DFT results

Task: estimate the ωB97X-D3(BJ) result for gaseous GaBrI⁻ (singlet, anion of: bromoiodogallium).
Answer: Ga-Br distance 2.513 Å, Ga-I distance 2.737 Å and Br-Ga-I angle 99 degrees

Task: estimate the PBE0-D3(BJ) result for gaseous GaBr2.
Answer: Ga-Br distance (centre to ligand) 2.308 Å, intrinsic atomic orbital charge on the central Ga 0.43 e and Bader charge on the central Ga 0.96 e

Task: estimate the PBE0-D3(BJ) result for gaseous GaBr3(CO).
Answer: Ga-Br distance (centre to ligand) 2.275 Å, Ga-C distance (centre to ligand) 2.308 Å, intrinsic atomic orbital charge on the central Ga 0.53 e and Bader charge on the central Ga 1.45 e

Task: estimate the PBE0-D3(BJ) result for gaseous GaBr3(PH3).
Answer: Ga-Br distance (centre to ligand) 2.295 Å, Ga-P distance (centre to ligand) 2.476 Å, intrinsic atomic orbital charge on the central Ga 0.47 e and Bader charge on the central Ga 1.39 e

Task: estimate the ωB97X-D3(BJ) result for gaseous GaBr2I⁻ (doublet, anion of: dibromoiodogallium).
Answer: Ga-Br distance (center to ligand) 2.401 Å, Ga-I distance 2.599 Å, Br-Ga-Br angle 107 degrees and Br-Ga-I angle 108 degrees